compound	space group	case	method	remark	result	experiment
Ir4CoCu4Al7	Cmm2	-2.25% biaxial strain in the (100) plane	PBEsol	-	average DOS within approximately ±0.4 eV of the Fermi level 0.426 states/eV per atom; electron spin polarization in an energy window around EF -38.28 %; maximum local spin moment 1.559 μB	-
trigonal ordered Ga0.5Al0.5As	No. 156	fixed GaAlP2 cell	PET-MAD-S 1.6 (machine-learned potential)	-	elastic tensor component C44 31.23 GPa; ν_VRH 0.338; longitudinal sound velocity vl (polycrystalline) 5.776 km/s; transverse acoustic velocity vT in polycrystalline form 2.859 km/s; elastic Debye temperature θD 349.4 K	-
rhombohedral Cu3K3As2	No. 166	-	HSEsol	-	theoretical minimum direct band gap 2.176 eV	-
hexagonal ReMoP2Cl2	No. 187	at 4 gigapascals	PBE+D3(BJ)	-	volume 15.6 Å^3/atom	-
InBiSnTe4	-	sheet, biaxially strained in plane by -0.75%	LDA	doubtful: the gap is so narrow that the bands may be inverted	electron effective mass m* 0.24 m_0	-
InAlC	F-43m	-	PBE	-	DOS(EF) 0.280 states/eV per atom	-
CuAu-I ordered In0.5Ga0.5As	No. 115	at 6 gigapascals	PET-MAD-S 1.6 (machine-learned potential)	-	volume 23.5 Å^3/atom	-
orthorhombic tantalum(V) oxide	No. 65	(001) biaxial strain, ε = +1.5%	r2SCAN	-	minimum optical phonon frequency ω_min at the Γ point (imaginary modes negative) -62.71 cm^-1; average high-frequency dielectric constant 4.902; direction-averaged n(0) 2.214	unstrained Ta2O5 (phase not stated): electronic permittivity 4.84 (from refractive index squared), refractive index 2.27 (at 488 nm)